{"formula": "BaHfAs2O8", "sg": "P-3m1", "xc": "LDA", "harmonic mean of the directional hole effective masses [m_e]": 1.851}
{"formula": "C18H14O2Se2", "sg": "P-1", "case": "+3% biaxial strain in the (001) plane, other dimensions held", "xc": "rVV10", "remark": "doubtful", "harmonic mean of the directional hole effective masses [m_e]": 1.394}
{"formula": "Cd3Hg2S3Te2", "sg": "I-4m2", "xc": "r²SCAN", "remark": "doubtful: the gap is so narrow that the bands may be inverted", "harmonic mean of the directional hole effective masses [m_e]": 0.108}
{"formula": "ScHTeSe", "sg": "Cmc21", "xc": "r2SCAN+rVV10", "remark": "doubtful", "harmonic mean of the directional hole effective masses [m_e]": 0.329}
{"formula": "CaPtP6", "sg": "C2/m", "xc": "TASK", "harmonic mean of the directional hole effective masses [m_e]": 0.400}
{"formula": "C2H6Zn", "sg": "P21/c", "case": "pressure: 1 GPa", "xc": "rVV10", "remark": "doubtful", "harmonic mean of the directional hole effective masses [m_e]": 2.178}
{"formula": "MgAuCl3", "sg": "R-3", "xc": "MGGAC", "remark": "doubtful", "harmonic mean of the directional hole effective masses [m_e]": 4.228}
{"formula": "C4H10Se", "sg": "P1", "xc": "r2SCAN+D3(BJ)", "harmonic mean of the directional hole effective masses [m_e]": 3.584}
{"formula": "In2ZrI6", "sg": "R-3", "xc": "rev-vdW-DF2", "remark": "doubtful", "harmonic mean of the directional hole effective masses [m_e]": 0.648}
{"formula": "C10H4F2O2S", "sg": "Pnma", "case": "pressure: 1.5 GPa", "xc": "r2SCAN+D3(BJ)", "harmonic mean of the directional hole effective masses [m_e]": 5.988}
{"formula": "Cd5Mg3S7Te", "sg": "Cm", "xc": "SG4", "harmonic mean of the directional hole effective masses [m_e]": 0.480}
{"formula": "AlGaP2Te4Se4", "sg": "P1", "case": "under uniaxial strain of +0.5% in the [100] direction", "xc": "GGA-PBEsol", "harmonic mean of the directional hole effective masses [m_e]": 0.304, "strain energy [meV per atom]": 0.095, "uniaxial stress (tension positive) [GPa]": 0.235}